First-principles data

Calculations on cesium triiodogermanate in Pm-3m (on the lattice of CsSnI3) with AM05 yield an arithmetic mean of the Voigt and Reuss shear moduli of 7.07 GPa, a Young's modulus E in the Hill approximation of 16.75 GPa, a stiffness matrix element C11 of 20.44 GPa, a stiffness matrix element C12 of 3.08 GPa and a stiffness matrix element C44 of 6.16 GPa.

With GW (G0W0 from PBE), we obtain for ordered In0.75Ga0.25Se0.75S0.25 in P3m1 a theoretical energy gap of 1.0 eV.